{"compound": "Sc-Ru-Pd compound Sc3RuPd2", "space_group": "P4/mmm", "method": "AM05", "electronic density of states near the Fermi level (within about 0.2 eV) [states/eV per atom]": 0.538}
{"compound": "HfTi2Si2", "space_group": "P4/mbm", "system": "(101) surface, 10.5 Å film", "method": "HISS", "electronic density of states near the Fermi level (within about 0.2 eV) [states/eV per atom]": 0.492}
{"compound": "Ru-Ir-Zn compound Ru2Ir3Zn", "space_group": "P4/mmm", "method": "hybrid DFT (HSE06)", "electronic density of states near the Fermi level (within about 0.2 eV) [states/eV per atom]": 0.517}
{"compound": "Au6GeBi2(10-10) surface", "space_group": "P-3m1", "system": "10.1-Å-thick slab", "method": "DFT (r2SCAN)", "electronic density of states near the Fermi level (within about 0.2 eV) [states/eV per atom]": 0.333}
{"compound": "Ta-Pd compound Ta4Pd", "space_group": "Fmmm", "method": "OFR2", "electronic density of states near the Fermi level (within about 0.2 eV) [states/eV per atom]": 1.024}
{"compound": "MoNi5", "space_group": "P-62m", "method": "DFT (LDA)", "electronic density of states near the Fermi level (within about 0.2 eV) [states/eV per atom]": 1.148}
{"compound": "Y-Sc-Cu compound YScCu2", "space_group": "P4/mmm", "system": "(110) surface plane, 7.0-Å-thick slab", "method": "r2SCAN+SOC", "electronic density of states near the Fermi level (within about 0.2 eV) [states/eV per atom]": 0.877}
{"compound": "Pd-Au-Ag compound PdAuAg4", "space_group": "C2/m", "system": "(100) surface plane, 12.8-Å-thick slab", "method": "DFT (r2SCAN)", "electronic density of states near the Fermi level (within about 0.2 eV) [states/eV per atom]": 0.285}